[r2SCAN] TlSbF6 [R-3m, No. 166]: Sb–F nearest-neighbor distance = 1.90 Å, Tl–F nearest-neighbor distance = 2.95 Å
[r2SCAN+U] KNiH9C2O10 [P-1, No. 2]: H–O nearest-neighbor distance = 0.98 Å, C–O nearest-neighbor distance = 1.27 Å, Ni–O nearest-neighbor distance = 2.05 Å, K–O nearest-neighbor distance = 2.83 Å